DFT results

* α-cristobalite SiO2(101) with 4.9 single silanols per nm², reaction Y-O-H* + ZrCl4 → Y-O-ZrCl3* + HCl (next cycle's ligand exchange; following O-H* + YCp3 → O-Y(C5H5)2* + CpH and then O-Y(C5H5)2* + H2O → O-Y(C5H5)(OH)* + CpH and then O-Y(C5H5)(OH)* + H2O → O-Y(OH)2* + CpH; the grafted Y is bonded to three O and one OH of the surface), 1.63 nm² cell: HSE06-D3(BJ)//r2SCAN+rVV10 (remark: r2SCAN+rVV10 missed its lab check on barriers; a surface group had already gained or lost an atom, unlike in the equation; the starting fragment isn't quite the equation's) activation barrier (from the adsorbed state) 1.22 eV, transition-state energy (relative to the separated reactants) -1.39 eV, reverse barrier (from the adsorbed products) 0.02 eV, overall barrier (largest rise from any state to a later one, desorption included) 1.84 eV
* Ge(001)-(2×1) with all other surface sites capped by Cl, reaction BCl3(g) → BCl2* + Cl* (dissociative adsorption) at the two atoms of one dimer (bare Ge and bare Ge), 2.56 nm² surface cell: r2SCAN+rVV10 (remark: this method missed its lab check on barriers; a barrierless path may exist) activation barrier (from the adsorbed state) 0.12 eV, transition-state energy (relative to the separated reactants) -0.43 eV, reverse barrier 0.78 eV, overall barrier (largest rise from any state to a later one) 0.12 eV